Simulation summary

According to TM, SnGeSTe (Pm) has a computed band gap of 0.49 eV.
At the r²SCANh level, RhSnTe (P21/c) shows a computed smallest direct gap of 0.837 eV.